First-principles data

PBEsol gives NbV2P in #63 (-3% biaxial strain in the (001) plane) an electronic density of states near the Fermi level (within about 0.2 eV) of 0.583 states/eV per atom, a strain-induced change in total energy of 32.33 meV atom⁻¹ and a mean in-plane stress (negative in compression) of -13.05 GPa.